Simulation summary

At the transition-state theory on r2SCAN+rVV10 level, the reaction Ru(tmm)(CO)3 → Ru(tmm)(CO)2* + CO* (Ru(tmm)(CO)3 = tricarbonyl(trimethylenemethane)ruthenium) at a full inhibitor layer of 1-octanethiol (bound by OctSH → C8H17S* + ½ H2; 6.1 per nm²) on clean Cu(111) (A = 1.48 nm², P = 10 Pa) (remark: not checked against measurements; a surface atom is drawn up, over an unknown barrier; an inhibitor lifts off the surface, over an unknown barrier; from a constrained structure, not a true saddle; includes a rearrangement of the surface; the final products' energy is unknown; the inhibitors move aside, over an unknown barrier; with estimated vibrations) shows a log10(r$_{net}$ / s⁻¹) per site at 150 °C, competing reactions neglected of -65.0, a log10(r$_{net}$ / s⁻¹) per site at 250 °C, competing reactions neglected of -52.8 and a log10(r$_{net}$ / s⁻¹) per site at 350 °C, competing reactions neglected of -44.5.

At the transition-state theory on rev-vdW-DF2//r2SCAN+rVV10 level, the reaction WOCl4 → WOCl3* + Cl* at a full inhibitor layer of butanethiol (bound by BuSH → C4H9S* + ½ H2; 6.1 per nm²), less one molecule per cell, on clean W(110) (A = 1.48 nm², P = 10 Pa) (remark: not checked against measurements; a lower path may exist; from a constrained structure, not a true saddle; its electronic state is in doubt; the adsorbed precursor is ionized, so this holds only at about one per cell; the inhibitors move aside, over an unknown barrier; the product can fall back, so it assumes a further step that takes 1 s; the rate leaves out the wait in a deeper state, so may be far too fast; the reference layer relaxed to a lower form; the top may be a constrained point on the way into the layer; with estimated vibrations) shows a log10(r$_{net}$ / s⁻¹) per site at 250 °C, competing reactions neglected of 2.2, a log10(r$_{net}$ / s⁻¹) per site at 400 °C, competing reactions neglected of -1.1 and a log10(r$_{net}$ / s⁻¹) per site at 550 °C, competing reactions neglected of -3.5.